Calculated properties

| crystal | space group | system | measured | theory | calculated smallest valence-to-conduction band gap at the same k-point [eV] |
|---|---|---|---|---|---|
| GaSe | - | two-dimensional (2D) nanosheet, +1.5% uniaxial strain along a shortest lattice vector | - | HSE06@PBE | 2.743 |
| ordered W$_{0.5}$Mo$_{0.5}$S$_{2}$ | - | two-dimensional (2D) nanosheet | - | DFT-LDA | 1.696 |
| Cd2MgSe3 | I-4m2 | - | - | WC | 1.043 |
| ordered Mg$_{0.5}$Zn$_{0.5}$Se | P3m1 | +2.25% uniaxial strain along [11-20], other dimensions held | - | HSE06@PBE | 2.354 |
| rhombohedral Al$_{4}$C$_{3}$ | R$\bar{3}$m | - | - | HSEsol | 2.888 |
| orthorhombic BaTiO$_{3}$ | - | - | BaTiO3 (P4mm): smallest direct gap = 3.05 eV (298 K, optical absorption) | GW (G0W0@LDA) | 4.170 |
| Pb3HfZr2O9 | P4/mmm | - | - | mBJ | 3.475 |
| wurtzite MgTe | P6$_{3}$mc | at 3 GPa | MgTe (β, wurtzite, P63mc) at ambient pressure: band gap = 3.49 eV (direct) | GW (G0W0@PBE) | 4.085 |
| Ga$_{2}$AlP$_{3}$ | I$\bar{4}$m2 | on the lattice of Ga2AlAs3 | - | DFT-LDA | 1.202 |
| Mg₄SSeTe₂ | P3m1 | - | - | GGA-PBEsol | 1.684 |
| ordered Ge$_{0.5}$Si$_{2.5}$N$_{4}$ | R$\bar{3}$m | - | - | r2SCAN+rVV10 | 2.889 |
| Cd$_{3}$Hg$_{3}$Be$_{5}$ZnS$_{12}$ | P31m | -4.5% biaxial strain in the (0001) plane, other dimensions held | - | HSE06@PBE | 1.618 |
| beta-Si$_{3}$N$_{4}$ | - | -0.5% uniaxial strain along [0001] | unstrained Si3N4 (c (cubic), Fd-3m): band gap = 4.8 eV | PBE0@PBE | 6.747 |
| Al$_{3}$B$_{5}$As$_{8}$ | Pmm2 | - | - | HSE | 1.446 |
| PbO | - | two-dimensional (2D) nanosheet, +1.5% biaxial strain in its plane | - | PW91 | 2.939 |
| tetragonal Ruddlesden-Popper Sr3Hf2O7 | I4/mmm | at 6 GPa | - | HSE | 5.508 |